Simulation summary

Crystal & Symmetry & System & Theory & Remark & Result \\
\hline
cubic Rb$_3$RhH$_6$ & Fm$\bar{3}$m & pressurized to 3 GPa & DFT (PBEsol) & - & median energy of the optical transitions 6.465 eV \\
orthorhombic CdPb$_3$SSe$_3$ & Imm2 & ordered Imm2 structure with 50% unlike-atom pairs & M06 & - & median energy of the optical transitions 3.958 eV \\
orthorhombic Mg$_4$SSe$_2$Te & Fmm2 & - & DFT (PBEsol) & - & median energy of the optical transitions 5.704 eV \\
double perovskite Ca$_3$WO$_6$ & - & uniaxial [100] strain of -1.2% & DFT (PBEsol) & - & median energy of the optical transitions 7.622 eV; energy relative to the unstrained cell 1.034 meV/atom; uniaxial stress, positive in tension -1.966 GPa \\
monoclinic SiBr$_4$ & C2/c & - & HSE06+BSE & - & median energy of the optical transitions 8.598 eV \\
rhombohedral Ca$_2$AuO$_2$I & R$\bar{3}$m & - & TASK & - & median energy of the optical transitions 8.465 eV \\
tetragonal SO$_2$ & P4$_2$/mbc & - & r²SCAN+D3(BJ) & - & median energy of the optical transitions 9.175 eV \\
monoclinic SrW$_2$O$_6$ & C2/m & - & DFT (r2SCAN) & - & median energy of the optical transitions 6.393 eV \\
triclinic ZnGa$_2$S$_2$TeSe & P1 & uniaxial [001] strain of +1.6% & HSE06+BSE & - & median energy of the optical transitions 5.108 eV \\
trigonal SrBPO$_5$ & P3$_2$21 & constrained to the BaBPO$_5$ lattice & DFT (PBEsol) & - & median energy of the optical transitions 11.98 eV \\
orthorhombic SnGe$_3$Se$_3$Te & Amm2 & +2% equibiaxial strain in (100) & HSE06+BSE & - & median energy of the optical transitions 1.852 eV \\
Cu2ZnSiTe4 & Fmm2 & - & DFT (r2SCAN) & - & median energy of the optical transitions 3.747 eV \\
orthorhombic ScAl$_3$N$_4$ & Amm2 & C2-ordered & DFT (PBEsol) & - & median energy of the optical transitions 6.907 eV; energy relative to the Amm2 order 0.001 meV/atom \\
rhombohedral AgBiSe$_2$ & - & pressurized to 6 GPa & HSE06+BSE & - & median energy of the optical transitions 2.674 eV \\
cubic Hg$_3$CdS$_4$ & P$\bar{4}$3m & - & TASK & - & median energy of the optical transitions 4.804 eV \\
orthorhombic N & Immm & pressurized to 4.5 GPa & TASK & - & median energy of the optical transitions 12.14 eV \\
monoclinic HCl$_3$ & P2$_1$/m & - & MVS & - & median energy of the optical transitions 11.47 eV \\
Ca4Al2Ge2AsP & Pm & on the lattice of Sr4Al2Ge2AsP & DFT (PBEsol) & - & median energy of the optical transitions 2.156 eV \\
hexagonal Sb$_2$O$_3$ & P6$_3$mc & pressurized to 12 GPa & mBEEF & - & median energy of the optical transitions 4.915 eV \\
cubic Ag$_3$PO$_4$ & - & +0.75% equibiaxial strain in (001) & DFT (PBEsol) & - & median energy of the optical transitions 6.437 eV; energy relative to the unstrained cell 0.306 meV/atom; mean in-plane stress, positive in tension 0.672 GPa \\
trigonal SbTeBr & P3m1 & - & r²SCAN+D3(BJ) & - & median energy of the optical transitions 3.370 eV \\
tetragonal SeO$_2$ & P4$_2$/mbc & +2.25% shear, axes [110] and [001] & r²SCAN+D3(BJ) & - & median energy of the optical transitions 7.221 eV; energy relative to the unstrained cell 0.148 meV/atom; shear stress 0.174 GPa \\
Kr & Fm-3m & at 8 GPa & DFT (LDA) & - & median energy of the optical transitions 12.02 eV \\
trigonal ScGeIO$_6$ & P312 & constrained to the ScPbIO$_6$ lattice & DFT (r2SCAN) & doubtful: two programs disagree under PBEsol & median energy of the optical transitions 6.755 eV \\